Calculated properties

According to DFT (r2SCAN), CsTaWO6 (space group No. 74) has an energy separation between the two highest valence bands of 0.00 eV.

At the DFT (r2SCAN) level, CsYSiO4 (space group No. 11) shows a 5p orbital population per Cs atom (occupied states) of 5.9, a Cs 5p-band center vs. VBM (occupied states) of -6.49 eV, a 4d orbital population per Y atom (occupied states) of 1.1, an Y 4d-band center vs. VBM (occupied states) of -2.44 eV, a 3p orbital population per Si atom (occupied states) of 0.9 and a Si 3p-band center vs. VBM (occupied states) of -3.44 eV.

At the DFT (r2SCAN) level, NbV2Al2 (space group C2/m) (remark: With all its spins parallel, the crystal lies 3.5 meV per spin above this order in r2SCAN, which is far less than in the model. So its spins don't follow the model, and none of these values can be relied on) shows a site-averaged V spin moment (incl. induced contributions) of 0.45 μB.

At the DFT (r2SCAN) level, RhCu5Al6 (space group No. 65) shows an average volume per atom of 13 Å³ per atom.

According to DFT (r2SCAN), Y4Mg3Cu (space group No. 123) has an elastic shear modulus of 26.1 GPa, a Young modulus of 66.3 GPa, a Poisson's ratio of 0.27, a ρ_calc of 3.95 g/cc, a hydrostatic bulk modulus of 48.0 GPa and an A^U of 1.4.

According to r²SCAN+rVV10 shifted to the HSE06 gap, Bi(HSeO3)(SeO3) (space group No. 36) has a RI at 589 nm (along a) of 1.98, a n (E ∥ b, λ = 589 nm) of 1.84 and a refractive index for 589 nm light polarised parallel to the c-axis of 1.89.

At the r²SCAN+rVV10 shifted to the HSE06 gap level, Rb3I2Br (space group No. 164) shows a RI at 589 nm (polarization ⊥ c) of 1.70 and a refractive index for 589 nm light polarised parallel to the c-axis of 1.71.

At the r²SCAN+rVV10 level, C22H28N2O4 (space group P-1) shows a stiffness matrix element C24 of 2.3 GPa, a stiffness matrix element C25 of 0.2 GPa, a stiffness matrix element C26 of -3.0 GPa, a stiffness matrix element C34 of -0.3 GPa, a stiffness matrix element C35 of -0.7 GPa and a stiffness matrix element C36 of 0.6 GPa.